When Ti5In11 in P4mm is calculated with DFT-PBEsol, the theoretical density is 7.828 g/cm3, the average nearest-neighbor distance ⟨dNN⟩ is 2.946 Å, the lattice parameter along the a axis is 4.212 Å, the lattice constant c is 17.96 Å and the average distance from the In site to its 12 nearest neighbors is 3.054 Å. We ran DFT-r2SCAN on Ti3MoB4 in R-3m (lattice parameters set to Ti3CrB4 values) and found that its average nearest-neighbor distance ⟨dNN⟩ is 2.206 Å and its average distance from the Mo site to its 6 nearest neighbors is 2.197 Å. When Bi2O2S in Pnnm (P = 6 GPa) is calculated with DFT-HSE06, the mean atomic volume is 16.5 Å³/atom. We ran DFT-PBEsol on YSc2AlN4 in C2/m ((010)-plane biaxial strain: +2%) and found that its directionally averaged hole effective mass (harmonic mean) is 0.393 m₀, its E_strain is 11.62 meV atom⁻¹ and its mean biaxial stress (tension positive) is 8.125 GPa. We ran DFT-PBEsol on CuZrF6 in P2/c and found that its heat of formation is -2.81 eV/atom. When In2Al6AsPSb6 in Cm (-4.5% biaxial strain in the (001) plane) is calculated with DFT-HSE06, the lattice parameter along the a axis is 14.29 Å, the cell length b is 8.238 Å, the lattice constant c is 8.692 Å, the theoretical density is 4.763 g/cm3, the average nearest-neighbor distance ⟨dNN⟩ is 2.516 Å and the shortest center-to-vertex distance in the Al coordination polyhedron is 2.386 Å. We ran DFT-r2SCAN on Sn4Ge2S3Te3 in P2/m (at 4.5 GPa) and found that its lattice parameter along the a axis is 7.189 Å, its cell length b is 4.064 Å, its lattice constant c is 10.30 Å, its theoretical density is 6.062 g/cm3, its average nearest-neighbor distance ⟨dNN⟩ is 2.799 Å and its shortest center-to-vertex distance in the S coordination polyhedron is 2.701 Å. When NiInGaTe4 in I-4 is calculated with DFT-PBEsol, the theoretical density is 6.202 g/cm3, the average nearest-neighbor distance ⟨dNN⟩ is 2.535 Å, the lattice parameter along the a axis is 5.824 Å, the lattice constant c is 11.90 Å and the average distance from the Ni site to its 4 nearest neighbors is 2.453 Å. When Cu2CdSiSSe3 in Cm is calculated with DFT-PBEsol, the heat of formation is -0.41 eV/atom. When Rb2SiH5F in I4mm is calculated with AM05, the calculated minimum direct energy gap is 3.083 eV. When SrMnIn3 in Pm-3m (uniaxial [001] strain of +2%) is calculated with MACE-MPA-0+D3(BJ) (machine-learned potential), the E_strain is 3.702 meV atom⁻¹ and the uniaxial normal stress (compression negative) is 2.170 GPa. We ran r²SCAN+D4 on C5H8NO3PS in P21/c (P = 4.5 GPa) (remark: doubtful) and found that its average electron effective mass is 5.70 m₀.